Computed values

With r2SCAN, we obtain for VNbSiGe (Pmm2) (on the lattice of TiNbSiGe) a density of states N(E) averaged over approximately EF ± 0.2 eV of 0.650 states/eV per atom, an average electron speed at the Fermi level of 4.701 10⁵ m/s, a directionally averaged bare plasma frequency of 5.285 eV and a direction-averaged ρλ of 9.502 10⁻¹⁶ Ω m².